Sb3AlNAs3 (Cm); LDA (remark: without LO-TO splitting); highest zone-center phonon: 669 cm-1
Ge3Si2C (P3m1), +0.5% biaxial strain in the (10-10) plane; SG4; volume: 18.0 Å³/atom
AlSCl (P3m1, No. 156), +1.5% uniaxial strain along [1-100], other dimensions held; PET-OMAD-S+D3(BJ) (machine-learned potential); energy relative to the unstrained cell: 1.365 meV/atom; uniaxial stress, positive in tension: 1.323 GPa
intermetallic Ta3Cu2 (I4/mmm, No. 139); PET-OMat-S (machine-learned potential); volume: 15.9 Å³/atom
scandium indium aluminum nitride Sc2InAlN4 (Pm, No. 6); PBEsol; formation energy: -1.24 eV/atom
intermetallic Al2InGa (P4/mmm, No. 123); r²SCAN+rVV10; formation energy: 0.15 eV/atom
barium platinum oxide BaPtO3 (C2/m, No. 12); r²SCAN+D3(BJ) (remark: doubtful: it includes the strain energy of another functional's geometry); formation energy: -1.74 eV/atom
tin titanium sulfide Sn2TiS6 (C2/m, No. 12); rVV10 (remark: without LO-TO splitting); highest zone-center phonon: 324 cm-1
indium gallium arsenide InGa3As4 (Amm2, No. 38); optB88-vdW (remark: doubtful: it includes the strain energy of another functional's geometry); formation energy: -0.27 eV/atom
Rb5ClI4 (Immm, No. 71); PBEsol; electron effective mass: 0.34 m_e
intermetallic CdHfZn4 (P6/mmm, No. 191); HSE06; calculated band gap: 0.00 eV
beta-WB, +0.5% uniaxial strain along [001]; r²SCAN+SOC; density of states within about 0.2 eV of the Fermi level: 0.379 states/eV per atom; mean Fermi velocity: 6.686 10⁵ m/s; energy relative to the unstrained cell: 0.308 meV/atom; uniaxial stress, positive in tension: 2.060 GPa
intermetallic TaHfWMo (F-43m, No. 216); PET-OMAD-S (machine-learned potential); longitudinal speed of sound in a polycrystal: 3.935 km/s; transverse speed of sound in a polycrystal: 1.622 km/s; elastic Debye temperature: 212.3 K
theta-MnN (I4/mmm, No. 139), +1.5% uniaxial strain along [110]; AM05; magnetic moment: 0.00 μB/atom
tantalum niobium molybdenum silicide TaNbMoSi6 (P2, No. 3); PBEsol; density of states within about 0.2 eV of the Fermi level: 0.326 states/eV per atom; shear modulus (Hill average): 153.1 GPa; Young's modulus (Hill average): 366.1 GPa; Poisson's ratio (Hill average): 0.195; longitudinal speed of sound in a polycrystal: 7.543 km/s; transverse speed of sound in a polycrystal: 4.641 km/s
yttrium indium copper telluride YInCu2Te4 (P2/m, No. 10); PBEsol; formation energy: -0.46 eV/atom
yttrium rhodium platinum boride YRh2PtB (P4/mmm, No. 123); PET-OMat-S (machine-learned potential) (remark: without LO-TO splitting); highest zone-center phonon: 568 cm-1
SrCuGe3 (I4mm); r²SCAN; lowest optical phonon at the zone centre (negative if imaginary): 98.10 cm⁻¹
LiBa2CuO4 (P4/mmm); PBEsol (remark: doubtful); electron effective mass: 1.39 m_e
LiSe3S5 (P1, No. 1); rVV10; bulk modulus: 26 GPa
CdZn3Te2Se2 (Amm2, No. 38); PBEsol (remark: doubtful); static dielectric constant: 11.7
Zr3Cu2AuGa3Sn3 (P-1, No. 2); optB88-vdW (remark: doubtful: it includes the strain energy of another functional's geometry); energy of mixing from ZrAuGaSn and ZrCuGaSn in the Pmmm structure: 4.163 meV/atom
high-temperature Ru2Ge3, +3% biaxial strain in the (001) plane, other dimensions held; PBEsol; calculated band gap: 0.25 eV [measured: unstrained Ru2Ge3 (high-temperature, P-4c2): band gap = 0.34 eV (thermal gap)]
barium magnesium tungsten oxide BaMgW2O8 (I-4m2, No. 119); HSE06+BSE; binding energy of the lowest direct exciton: 1.615 eV; energy of the lowest bright exciton: 4.223 eV; refractive index at 589 nm with excitons: 1.885